Relaxed structures from a DFT study of the reaction Si-O + H2 → Si-H + H-O of one molecule with one Si-O bond in densified amorphous SiO2

They can include metastable forms, forms that only their symmetry keeps from distorting, and reference structures, such as a clean host or a free molecule. Many lattices were held, and may come from another functional. Learned potentials proposed many of the starting structures, and made any amorphous part.

A cell of the film with the gas or its products, at a minimum along the reaction's path (2 H, 80 O and 40 Si atoms), relaxed in r2SCAN+rVV10:
122
Lattice="11.391 0.0781 -0.3964 0.078 11.807 0.0343 -0.3978 0.0346 11.3801" pbc="T T T"
Si 10.974 3.909 -0.153
Si 7.043 1.091 -0.136
Si 2.381 5.007 0.12
O 3.057 8.934 0.122
Si 4.171 0.902 0.156
Si 6.64 4.068 0.243
O 11.309 2.392 0.334
O 7.371 2.619 0.302
O 7.765 5.245 0.25
Si 10.682 10.692 0.384
Si 4.474 9.621 0.533
O 0.893 10.382 0.711
O 4.069 11.183 0.658
O 2.349 6.37 0.995
O 9.92 9.434 1.035
O 2.987 3.858 1.062
O 7.168 11.81 1.109
O 10.203 0.179 1.23
O 10.486 4.679 1.202
O 4.402 1.787 1.494
O 5.611 4.138 1.495
Si 10.805 1.608 1.66
Si 4.254 3.343 1.901
O 5.074 8.994 1.9
O 8.783 7.438 2.205
O 9.69 2.519 2.409
O 6.315 6.653 2.446
Si 9.273 8.96 2.433
Si 9.812 4.132 2.581
Si 2.342 6.809 2.557
O 1.282 8.034 2.704
Si 7.144 11.329 2.653
O 8.369 4.831 2.766
O 8.024 9.95 2.817
Si 7.84 6.347 2.942
Si 5.284 7.806 2.972
O 0.645 1.312 3.066
O 3.807 7.196 3.12
O 5.623 11.169 3.223
O 3.009 0.293 3.378
O 7.75 0.733 3.45
O 3.941 3.584 3.46
O 2.021 5.514 3.482
O 10.459 8.918 3.558
O 0.964 10.567 3.762
Si 1.487 0.259 3.938
O 10.73 4.443 3.876
Si 0.688 8.974 3.903
Si 4.305 11.336 4.146
Si 2.927 4.48 4.36
O 5.907 8.271 4.417
O 7.914 6.606 4.535
O 3.637 9.929 4.653
Si 8.004 0.749 5.033
O 1.808 3.526 5.026
O 1.511 8.435 5.21
O 9.497 0.232 5.338
O 4.584 0.372 5.449
Si 6.881 7.44 5.447
O 1.482 0.704 5.495
Si 0.292 3.876 5.481
O 3.818 5.215 5.483
O 7.689 2.187 5.708
O 7.123 11.43 5.747
O 11.108 2.593 5.76
Si 2.795 9.198 5.839
O 6.026 6.398 6.316
O 10.051 7.078 6.332
O 7.765 8.395 6.424
O 5.771 3.767 6.517
O 10.088 9.72 6.517
O 0.419 5.068 6.576
Si 4.999 5.19 6.583
O 3.889 8.266 6.626
Si 5.771 11.752 6.582
Si 0.673 1.342 6.748
Si 9.978 11.306 6.763
Si 9.306 8.374 6.947
O 2.155 10.208 6.948
Si 6.768 2.598 6.992
Si 10.705 5.823 7.122
O 5.362 10.389 7.311
O -0.088 0.115 7.488
O 5.972 1.251 7.474
O 9.61 4.671 7.456
Si 4.696 9.006 7.833
O 8.889 11.61 7.927
O 1.497 2.039 7.968
O 4.387 5.38 8.066
O 7.68 3.102 8.228
O 3.18 0.211 8.449
Si 2.521 10.569 8.488
O 5.797 8.167 8.637
O 9.446 8.274 8.576
Si 8.656 4.29 8.699
O 3.713 2.959 8.791
O -0.124 6.327 8.929
O 3.582 9.434 8.919
H 10.604 1.601 8.95
Si 2.731 1.692 8.958
O 7.797 5.625 9.092
Si 4.078 4.444 9.335
Si 8.459 11.266 9.443
Si 10.501 7.448 9.527
O 7.404 10.059 9.484
H 10.869 1.483 9.633
O 1.37 10.428 9.611
O 9.482 3.871 10.032
Si 6.446 8.866 9.96
O 7.719 0.743 10.114
O 2.894 5.168 10.173
O 9.797 10.86 10.239
O 5.385 4.278 10.267
O 5.136 1.062 10.648
O 2.554 1.48 10.584
Si 7.994 6.328 10.553
O 0.24 8.266 10.621
O 9.59 6.691 10.65
O 7.201 7.705 10.755
O 5.304 9.493 10.893
Si 1.225 9.505 10.954
O 0.503 4.59 11.059

A cell of the film after the reaction (2 H, 80 O and 40 Si atoms), relaxed in r2SCAN+rVV10:
122
Lattice="11.391 0.0781 -0.3964 0.078 11.807 0.0343 -0.3978 0.0346 11.3801" pbc="T T T"
Si 10.98 3.919 -0.292
Si 6.951 1.052 -0.131
O 2.737 1.278 -0.065
O 11.209 2.355 0.105
O 7.766 5.185 0.141
O 3.054 8.936 0.127
Si 6.647 4.011 0.177
Si 2.45 5.004 0.242
O 7.373 2.564 0.297
Si 10.598 10.614 0.337
H 2.246 1.941 0.441
Si 4.195 0.832 0.477
Si 4.499 9.539 0.583
O 0.793 10.235 0.662
O 4.207 11.087 0.883
O 9.806 9.379 1.006
O 10.14 0.138 1.144
O 3.027 3.763 1.124
O 10.417 4.633 1.059
O 2.449 6.337 1.142
O 7.132 11.764 1.104
O 5.633 4.177 1.43
Si 10.772 1.581 1.463
O 4.612 1.778 1.746
O 5.088 8.851 1.919
Si 4.355 3.357 1.978
O 9.734 2.487 2.319
O 8.697 7.406 2.287
Si 9.197 8.934 2.434
Si 9.797 4.107 2.466
O 6.252 6.545 2.571
O 0.742 1.286 2.687
O 8.35 4.784 2.715
Si 2.351 6.794 2.686
Si 7.108 11.307 2.653
O 1.216 7.936 2.775
O 7.971 9.931 2.83
Si 7.796 6.272 3.017
Si 5.274 7.751 3.074
O 3.01 0.279 3.273
O 3.77 7.238 3.319
O 5.608 11.116 3.255
O 7.726 0.722 3.423
O 0.94 10.5 3.37
O 4.06 3.704 3.517
O 10.393 8.95 3.544
Si 1.435 0.177 3.615
O 2.008 5.498 3.573
O 10.748 4.489 3.715
Si 0.617 8.993 3.851
Si 4.274 11.362 4.128
Si 2.933 4.456 4.408
O 5.954 8.264 4.476
O 7.87 6.471 4.624
O 3.573 9.999 4.687
O 1.78 3.431 4.878
Si 7.966 0.758 5.007
O 1.155 0.478 5.158
O 9.454 0.248 5.333
Si 0.274 3.861 5.32
O 1.373 8.671 5.258
O 4.544 0.453 5.399
O 11.016 2.58 5.525
Si 6.887 7.399 5.519
O 7.624 2.206 5.642
O 3.721 5.183 5.602
O 7.076 11.456 5.739
Si 2.685 9.37 5.894
O 10.185 7.166 6.252
Si 0.622 1.312 6.415
O 0.418 5.025 6.448
O 5.932 6.443 6.39
O 5.765 3.813 6.535
O 7.83 8.343 6.454
Si 5.717 11.813 6.544
O 10.106 9.799 6.56
Si 4.942 5.2 6.656
O 3.705 8.383 6.709
Si 9.969 11.389 6.781
Si 9.388 8.401 6.933
Si 6.749 2.618 6.954
Si 10.718 5.822 6.986
O 2.152 10.447 7
O 1.836 2.018 7.195
O 9.529 4.739 7.231
O 5.274 10.473 7.285
O 5.918 1.3 7.449
O -0.116 0.287 7.462
Si 4.573 9.133 7.866
O 8.862 11.68 7.926
O 4.309 5.317 8.13
O 7.727 3.075 8.153
Si 8.676 4.31 8.533
O 5.652 8.21 8.607
O 9.552 8.238 8.553
Si 2.359 10.679 8.6
Si 2.188 1.906 8.78
O 2.732 0.373 8.899
O -0.132 6.195 8.854
O 7.782 5.603 8.976
O 3.555 9.665 8.995
O 3.343 2.997 9.066
Si 4.001 4.42 9.424
O 7.366 9.999 9.378
Si 8.377 11.246 9.402
H 0.95 2.201 9.504
Si 10.541 7.324 9.486
O 1.156 10.186 9.553
O 9.614 3.921 9.796
Si 6.401 8.834 9.911
O 7.558 0.68 10.067
O 5.39 4.127 10.194
O 9.708 10.832 10.202
O 3.008 5.295 10.356
Si 7.974 6.276 10.45
O 9.569 6.604 10.579
O 7.181 7.649 10.643
O 0.303 8.017 10.684
O 4.997 1.075 10.772
O 5.322 9.439 10.928
Si 1.176 9.353 10.952
O 0.587 4.594 11.12

A cell of the film with the gas or its products, at a minimum along the reaction's path (2 H, 80 O and 40 Si atoms), relaxed in r2SCAN+rVV10:
122
Lattice="11.6234 0.0906 0.259 0.0904 11.5433 0.0613 0.2577 0.0602 11.6599" pbc="T T T"
Si 0.681 8.527 0.184
O 5.464 3.972 0.617
O 4.199 6.955 0.766
O 9.756 5.765 1.007
O 8.382 1.218 1.12
O 1.099 3.355 1.159
Si 3.599 0.491 1.252
O 6.905 9.112 1.268
O 4.843 1.535 1.36
O 0.54 7.607 1.496
Si 4.922 3.086 1.858
O 2.318 1.135 2.008
O 4.06 10.618 1.966
O 9.623 3.308 2.225
Si 1.985 2.69 2.345
O 3.418 3.476 2.35
Si 9.366 4.922 2.338
Si 9.114 1.791 2.447
Si 4.223 6.889 2.4
O 9.127 9.761 2.526
O 7.795 5.19 2.569
O 10.284 0.663 2.73
Si 7.5 9.575 2.702
O 2.694 6.486 2.787
Si 1.438 7.515 2.847
O 2.021 9.024 2.944
O 5.328 5.915 3.043
O 5.917 3.412 3.095
O 4.499 8.356 3.067
Si 3.5 9.635 3.101
O 6.935 10.98 3.355
Si 6.504 4.882 3.476
Si 10.028 10.747 3.462
H 5.149 0.938 3.574
O 10.213 5.484 3.582
O 8.067 1.738 3.709
O 1.193 2.732 3.744
O 7.099 8.444 3.796
H 5.05 1.423 4.125
O 0.546 6.997 4.062
O 11.303 10.038 4.116
Si 7.63 0.343 4.437
O 3.403 10.525 4.434
O 9.093 11.07 4.748
Si 10.841 6.336 4.795
O 0.8 0.369 4.95
O 7.013 4.949 5.008
Si 0.887 1.965 5.144
O 9.832 7.488 5.327
Si 6.48 8.602 5.281
Si 0.259 10.454 5.293
O 5.513 9.851 5.589
O 5.714 7.257 5.747
O 1.217 9.263 5.786
Si 4.183 10.728 5.82
O 6.998 0.452 5.904
O 11.157 2.661 6.043
O 11.161 5.321 6.014
O 4.305 0.741 6.052
O 2.079 2.239 6.181
O 7.745 8.827 6.256
O 3.257 7.769 6.363
O 4.413 3.263 6.544
O 8.954 3.92 6.524
Si 7.685 4.924 6.486
Si 8.908 7.772 6.625
Si 10.562 3.995 6.737
Si 3.523 1.933 6.791
O 10.839 10.733 6.757
Si 2.299 8.937 6.913
O 8.242 6.357 7.037
Si 4.665 7.268 6.985
O 3.258 10.236 7.063
Si 7.129 0.153 7.501
O 6.548 4.452 7.513
O 4.329 5.783 7.451
Si 4.952 4.327 7.632
O 9.708 8.544 7.8
Si 9.978 10.15 7.98
O 8.63 11.046 8.019
O 6.891 1.642 8.114
O 5.262 8.203 8.172
O 6.071 10.721 8.19
O 10.964 4.075 8.307
O 1.662 8.494 8.319
O 3.35 1.545 8.363
O 0.971 5.958 8.662
O 4.402 3.79 9.052
Si 5.518 9.503 9.12
O 10.817 10.273 9.341
Si 1.659 7.249 9.351
Si 11.443 5.047 9.513
Si 3.931 2.35 9.64
Si 6.795 2.056 9.677
O 4.081 9.922 9.745
O 3.179 7.078 9.914
O 7.005 3.617 9.992
O 1.493 11.028 10.026
O 10.136 5.835 10.078
O 5.297 1.657 10.193
O 8.002 1.265 10.34
O 6.612 9.143 10.29
O 0.563 4.116 10.431
O 5.367 5.758 10.415
O 0.693 7.595 10.594
Si 11.532 10.891 10.641
O 2.791 2.651 10.739
Si 2.893 10.47 10.689
O 10.548 0.643 11.017
Si 6.472 4.736 11.02
Si 3.963 6.241 11.072
O 8.827 7.891 11.247
Si 1.871 3.853 11.342
Si 9.21 6.306 11.33
O 8.654 10.514 11.343
O 3.449 0.18 11.403
Si 8.956 0.531 11.38
O 7.785 5.559 11.397
Si 7.798 9.148 11.417
O 2.864 5.122 11.489
O 2.424 9.266 11.696
O 11.495 9.886 11.938

A cell of the film after the reaction (2 H, 80 O and 40 Si atoms), relaxed in r2SCAN+rVV10:
122
Lattice="11.6234 0.0906 0.259 0.0904 11.5433 0.0613 0.2577 0.0602 11.6599" pbc="T T T"
Si 0.698 8.525 0.198
O 11.247 9.819 0.323
O 5.474 4.014 0.766
O 4.154 6.961 0.805
O 9.738 5.793 0.972
O 1.077 3.349 1.145
O 7.103 8.457 1.115
Si 3.553 0.538 1.314
O 8.441 1.197 1.271
O 4.807 1.555 1.511
O 0.591 7.577 1.494
Si 4.885 3.117 1.984
O 4.035 10.65 2.014
O 2.265 1.157 2.065
H 5.809 10.732 2.146
O 9.758 3.32 2.171
Si 9.393 4.915 2.301
O 6.766 10.751 2.311
Si 1.929 2.72 2.367
O 3.361 3.507 2.413
Si 4.234 6.901 2.433
Si 7.536 9.334 2.416
O 9.153 9.647 2.409
Si 9.217 1.835 2.541
O 7.811 5.065 2.589
O 10.283 0.616 2.864
O 2.712 6.512 2.873
Si 1.436 7.52 2.879
O 1.97 9.053 2.996
O 5.371 5.948 3.055
O 4.489 8.393 3.054
Si 3.459 9.64 3.137
O 5.845 3.419 3.255
Si 6.518 4.886 3.53
O 10.225 5.527 3.534
Si 9.808 10.706 3.46
O 1.091 2.761 3.735
O 7.124 8.516 3.753
O 8.279 1.984 3.872
H 6.129 0.742 4.051
O 0.519 7.04 4.088
O 11.002 10.02 4.294
O 8.533 11.004 4.414
O 3.396 10.527 4.464
Si 7.47 0.744 4.599
Si 10.826 6.334 4.786
O 0.71 0.371 4.931
Si 0.829 1.965 5.126
O 7.017 5.036 5.061
Si 6.547 8.745 5.234
O 9.788 7.43 5.359
O 5.646 10.062 5.506
Si 11.721 10.603 5.623
O 5.702 7.436 5.682
Si 4.248 10.823 5.79
O 4.352 0.858 5.917
O 1.115 9.397 5.919
O 11.1 2.633 6.043
O 11.18 5.288 5.968
O 2.065 2.237 6.115
O 7.344 0.697 6.198
O 3.229 7.875 6.288
O 7.786 8.888 6.254
O 4.376 3.371 6.493
Si 7.673 4.973 6.55
O 8.95 3.984 6.583
Si 3.535 2.006 6.703
Si 10.564 3.994 6.726
Si 8.897 7.792 6.656
O 10.638 10.864 6.789
Si 4.649 7.378 6.906
Si 2.313 9.047 6.917
O 3.329 10.319 7.041
O 8.181 6.416 7.119
O 4.364 5.88 7.367
Si 4.928 4.406 7.606
O 6.533 4.458 7.559
Si 7.207 0.233 7.719
O 9.733 8.559 7.81
O 5.2 8.3 8.122
Si 9.957 10.158 8.074
O 6.055 10.803 8.213
O 3.395 1.597 8.277
O 11.059 4.05 8.266
O 1.764 8.548 8.347
O 8.609 11.006 8.35
O 6.934 1.698 8.354
O 0.966 6.009 8.641
O 4.327 3.881 9.011
Si 5.501 9.557 9.109
Si 1.679 7.28 9.348
O 10.914 10.227 9.357
Si 11.47 5.045 9.47
Si 3.871 2.43 9.581
O 4.087 9.988 9.786
Si 6.723 2.072 9.896
O 3.183 7.062 9.939
O 10.102 5.715 10.013
O 1.477 11.09 10.105
O 7.02 3.62 10.173
O 6.622 9.112 10.224
O 5.174 1.769 10.278
O 0.555 4.165 10.431
O 5.349 5.733 10.488
O 0.705 7.619 10.588
O 7.757 1.144 10.651
O 2.697 2.66 10.655
Si 2.886 10.513 10.733
Si 11.514 10.891 10.692
O 8.977 7.859 10.901
O 10.431 0.578 11.044
Si 6.468 4.77 11.15
Si 3.943 6.235 11.113
Si 1.846 3.861 11.336
Si 9.231 6.286 11.251
Si 7.858 8.979 11.286
O 7.76 5.655 11.445
O 3.433 0.213 11.47
Si 8.869 0.439 11.545
O 2.862 5.103 11.528
O 8.596 10.408 11.481
O 2.435 9.283 11.717

A cell of the film with the gas or its products, at a minimum along the reaction's path (2 H, 80 O and 40 Si atoms), relaxed in r2SCAN+rVV10:
122
Lattice="11.6234 0.0906 0.259 0.0904 11.5433 0.0613 0.2577 0.0602 11.6599" pbc="T T T"
Si 0.687 8.546 0.202
O 11.261 9.865 0.318
H 6.038 11.186 0.495
O 5.484 3.927 0.735
O 4.17 6.907 0.816
O 8.402 1.223 1.143
O 1.089 3.24 1.113
O 9.716 5.776 1.08
O 6.933 9.131 1.304
Si 3.584 0.457 1.35
O 4.817 1.501 1.539
O 0.539 7.587 1.487
Si 4.881 3.063 1.973
O 4.049 10.556 1.993
O 2.301 1.085 2.119
O 9.662 3.31 2.249
Si 1.938 2.651 2.361
O 3.355 3.468 2.385
Si 9.328 4.905 2.392
Si 4.2 6.835 2.447
Si 9.137 1.801 2.467
O 7.741 5.071 2.612
O 9.141 9.791 2.569
Si 7.512 9.613 2.737
O 10.307 0.68 2.762
O 2.665 6.439 2.823
Si 1.418 7.479 2.85
O 2.005 8.982 2.952
O 5.303 5.866 3.096
O 4.486 8.3 3.109
Si 3.487 9.575 3.124
O 5.826 3.358 3.257
O 6.933 11.024 3.386
Si 10.048 10.771 3.503
Si 6.466 4.828 3.56
O 8.086 1.765 3.729
O 1.087 2.739 3.724
O 10.123 5.495 3.657
O 7.111 8.481 3.827
O 0.51 6.984 4.058
O 11.33 10.078 4.16
O 3.378 10.467 4.447
Si 7.645 0.376 4.466
Si 10.813 6.346 4.835
O 9.104 11.1 4.781
O 0.841 0.398 5.03
O 6.999 4.965 5.077
Si 0.888 2.004 5.16
Si 6.5 8.643 5.312
Si 0.28 10.486 5.342
O 9.849 7.526 5.385
O 5.535 9.897 5.599
O 4.312 0.812 5.848
O 5.742 7.296 5.782
O 1.23 9.294 5.848
Si 4.196 10.77 5.788
O 7.015 0.49 5.936
O 11.162 5.331 6.045
O 2.138 2.361 6.102
O 11.17 2.668 6.111
O 7.759 8.865 6.295
O 3.291 7.832 6.378
O 4.501 3.318 6.497
Si 7.697 4.95 6.543
O 8.956 3.936 6.557
Si 3.588 1.995 6.674
Si 8.916 7.807 6.675
Si 10.562 4.011 6.776
O 10.839 10.755 6.787
Si 2.346 9 6.949
Si 4.684 7.308 7.01
O 8.259 6.386 7.078
O 3.297 10.316 7.069
Si 7.149 0.185 7.533
O 4.343 5.819 7.457
Si 4.976 4.364 7.633
O 6.575 4.498 7.596
O 9.706 8.576 7.858
Si 9.991 10.181 8.02
O 6.898 1.674 8.145
O 8.651 11.089 8.059
O 3.431 1.546 8.237
O 5.258 8.235 8.212
O 6.094 10.749 8.222
O 10.944 4.107 8.346
O 1.744 8.532 8.364
O 0.939 6.002 8.68
O 4.381 3.805 9.022
Si 5.542 9.531 9.157
Si 1.664 7.271 9.376
O 10.85 10.3 9.369
Si 11.422 5.083 9.544
Si 3.913 2.349 9.559
Si 6.778 2.054 9.716
O 4.121 9.977 9.807
O 3.165 7.039 9.97
O 6.998 3.598 10.082
O 10.112 5.843 10.135
O 1.517 11.056 10.059
O 5.257 1.671 10.184
O 6.651 9.139 10.303
O 7.97 1.232 10.374
O 0.539 4.145 10.453
O 5.346 5.695 10.489
O 2.719 2.615 10.607
O 0.68 7.643 10.595
Si 2.909 10.498 10.742
Si 11.554 10.923 10.673
O 10.557 0.673 11.03
Si 6.461 4.704 11.121
Si 3.94 6.189 11.122
Si 1.854 3.797 11.316
O 8.83 7.889 11.296
Si 8.967 0.533 11.401
Si 9.187 6.304 11.389
Si 7.821 9.158 11.449
O 8.713 10.502 11.37
O 3.418 0.21 11.49
O 2.865 5.045 11.523
O 7.761 5.561 11.467
H 6.025 11.368 11.477
O 2.437 9.269 11.716

A cell of the film with the gas or its products, at a minimum along the reaction's path (2 H, 80 O and 40 Si atoms), relaxed in r2SCAN+rVV10:
122
Lattice="11.6234 0.0906 0.259 0.0904 11.5433 0.0613 0.2577 0.0602 11.6599" pbc="T T T"
Si 0.717 8.494 0.167
O 5.497 3.974 0.661
O 4.177 6.977 0.774
O 9.776 5.754 0.919
O 1.085 3.383 1.145
O 7.079 8.444 1.081
Si 3.585 0.501 1.269
O 8.353 1.077 1.299
O 4.857 1.523 1.496
O 0.62 7.559 1.471
Si 4.912 3.117 1.903
O 2.3 1.166 1.989
O 4.018 10.614 1.955
O 9.722 3.259 2.091
Si 9.416 4.872 2.241
Si 1.965 2.717 2.332
O 3.397 3.507 2.337
O 9.169 9.585 2.339
H 6.82 10.586 2.275
Si 4.257 6.903 2.404
Si 7.529 9.322 2.381
Si 9.205 1.777 2.503
O 7.839 5.07 2.521
O 10.292 0.57 2.79
O 2.74 6.489 2.84
Si 1.465 7.498 2.858
H 5.907 0.843 2.954
O 5.4 5.936 3.001
O 1.998 9.026 3.002
O 4.507 8.38 3.052
Si 3.487 9.64 3.113
O 5.891 3.413 3.159
Si 9.832 10.647 3.381
Si 6.551 4.88 3.465
O 10.26 5.447 3.484
O 1.173 2.738 3.73
O 7.11 8.517 3.725
O 6.04 0.553 3.868
O 8.299 1.934 3.858
O 0.535 6.988 4.048
O 11.017 9.968 4.229
O 8.554 10.947 4.334
O 3.425 10.551 4.427
Si 7.496 0.676 4.546
Si 10.838 6.283 4.735
O 0.693 0.336 4.846
O 7.07 5.002 4.99
Si 0.844 1.919 5.097
Si 6.537 8.688 5.218
O 9.787 7.379 5.291
O 5.612 9.96 5.564
Si 11.727 10.563 5.558
O 5.72 7.353 5.655
Si 4.255 10.802 5.775
O 11.176 5.255 5.936
O 1.115 9.355 5.857
O 4.372 0.816 6.005
O 11.108 2.605 5.99
O 7.29 0.602 6.123
O 2.039 2.124 6.147
O 3.235 7.847 6.233
O 7.797 8.834 6.215
O 4.307 3.34 6.5
Si 7.684 4.936 6.497
O 8.953 3.934 6.564
Si 8.918 7.746 6.605
Si 3.512 1.952 6.747
Si 10.569 3.955 6.694
O 10.648 10.828 6.73
Si 4.643 7.338 6.864
Si 2.308 9.011 6.864
O 3.3 10.291 7.004
O 8.21 6.369 7.079
O 4.33 5.852 7.351
O 6.508 4.432 7.466
Si 4.905 4.381 7.578
Si 7.196 0.179 7.664
O 9.763 8.523 7.75
Si 9.968 10.126 8.018
O 5.194 8.264 8.075
O 11.078 4.016 8.232
O 6.054 10.769 8.207
O 3.374 1.586 8.332
O 6.96 1.657 8.283
O 1.746 8.509 8.289
O 8.609 10.962 8.277
O 1.006 5.967 8.612
O 4.363 3.863 9.011
Si 5.488 9.51 9.072
Si 1.699 7.256 9.308
O 10.902 10.229 9.32
Si 11.503 5.01 9.435
Si 3.915 2.419 9.608
O 4.075 9.947 9.744
Si 6.778 2.089 9.814
O 3.208 7.078 9.898
O 7.03 3.655 10.042
O 10.145 5.707 9.973
O 1.476 11.072 10.088
O 6.606 9.04 10.18
O 5.248 1.756 10.253
O 0.594 4.12 10.391
O 5.368 5.762 10.448
O 7.879 1.255 10.589
O 0.732 7.584 10.557
O 2.784 2.676 10.724
Si 2.896 10.498 10.701
Si 11.517 10.858 10.668
O 8.989 7.851 10.885
O 10.437 0.532 11.072
Si 6.489 4.774 11.063
Si 3.962 6.258 11.08
Si 9.262 6.271 11.207
Si 1.874 3.875 11.333
Si 7.834 8.946 11.251
O 3.474 0.204 11.409
O 7.792 5.632 11.389
O 8.499 10.418 11.429
Si 8.863 0.421 11.515
O 2.864 5.142 11.5
O 2.44 9.276 11.693
O 11.5 9.827 11.941

A cell of the film after the reaction (2 H, 80 O and 40 Si atoms), relaxed in r2SCAN+rVV10:
122
Lattice="11.6234 0.0906 0.259 0.0904 11.5433 0.0613 0.2577 0.0602 11.6599" pbc="T T T"
Si 0.709 8.493 0.163
O 5.497 3.975 0.674
O 4.169 6.955 0.776
O 9.765 5.761 0.926
O 1.088 3.343 1.129
O 7.085 8.452 1.085
Si 3.598 0.487 1.276
O 8.365 1.087 1.298
O 4.863 1.518 1.49
O 0.609 7.551 1.462
Si 4.911 3.108 1.908
O 2.314 1.142 2.009
O 4.046 10.602 1.961
O 9.727 3.269 2.096
Si 9.409 4.879 2.249
Si 1.965 2.695 2.328
O 3.393 3.493 2.337
O 9.18 9.59 2.35
H 6.84 10.602 2.262
Si 4.246 6.882 2.406
Si 7.538 9.333 2.381
Si 9.213 1.786 2.506
O 7.832 5.065 2.533
O 10.301 0.581 2.796
O 2.726 6.476 2.837
Si 1.458 7.493 2.848
H 5.929 0.836 2.944
O 5.385 5.917 3.009
O 1.999 9.02 2.972
O 4.503 8.358 3.052
Si 3.491 9.623 3.104
O 5.887 3.399 3.168
Si 9.843 10.656 3.387
Si 6.543 4.868 3.475
O 10.253 5.458 3.491
O 1.158 2.729 3.715
O 7.107 8.536 3.725
O 6.051 0.55 3.861
O 8.303 1.941 3.859
O 0.528 7 4.045
O 11.033 9.985 4.233
O 8.567 10.957 4.343
O 3.414 10.521 4.425
Si 7.502 0.682 4.548
Si 10.836 6.294 4.739
O 0.716 0.343 4.878
O 7.052 4.997 5.002
Si 0.846 1.932 5.098
Si 6.537 8.702 5.218
O 9.788 7.392 5.295
O 5.611 9.972 5.566
Si 11.736 10.57 5.569
O 5.724 7.364 5.654
Si 4.245 10.801 5.766
O 11.178 5.265 5.939
O 1.113 9.352 5.867
O 4.348 0.823 5.96
O 11.106 2.613 5.985
O 7.285 0.614 6.124
O 2.045 2.181 6.135
O 3.239 7.851 6.239
O 7.797 8.848 6.216
O 4.341 3.342 6.486
Si 7.683 4.943 6.502
O 8.954 3.943 6.557
Si 8.915 7.758 6.606
Si 3.519 1.968 6.721
Si 10.569 3.963 6.691
O 10.649 10.834 6.733
Si 4.65 7.343 6.865
Si 2.312 9.013 6.871
O 3.299 10.298 7.006
O 8.207 6.379 7.075
O 4.341 5.855 7.346
O 6.521 4.441 7.489
Si 4.917 4.384 7.577
Si 7.196 0.186 7.664
O 9.759 8.53 7.755
Si 9.968 10.132 8.02
O 5.2 8.267 8.079
O 11.07 4.018 8.231
O 6.053 10.776 8.205
O 3.388 1.581 8.301
O 6.961 1.663 8.287
O 1.753 8.509 8.296
O 8.609 10.97 8.277
O 0.995 5.967 8.611
O 4.356 3.861 9
Si 5.492 9.517 9.073
Si 1.692 7.252 9.31
O 10.903 10.234 9.321
Si 11.493 5.01 9.436
Si 3.909 2.413 9.586
O 4.076 9.947 9.745
Si 6.77 2.082 9.821
O 3.197 7.062 9.904
O 10.133 5.703 9.977
O 7.032 3.644 10.061
O 1.479 11.074 10.088
O 5.236 1.754 10.246
O 6.611 9.055 10.183
O 0.581 4.119 10.393
O 5.361 5.747 10.447
O 7.858 1.232 10.597
O 0.718 7.586 10.552
O 2.76 2.655 10.685
Si 2.896 10.493 10.703
Si 11.518 10.864 10.669
O 8.987 7.851 10.884
O 10.439 0.541 11.066
Si 6.485 4.769 11.072
Si 3.954 6.238 11.081
Si 9.255 6.272 11.211
Si 1.867 3.853 11.32
Si 7.839 8.95 11.253
O 3.474 0.193 11.42
O 7.782 5.637 11.393
O 8.521 10.415 11.438
Si 8.867 0.422 11.518
O 2.864 5.112 11.496
O 2.437 9.266 11.686
O 11.5 9.834 11.942
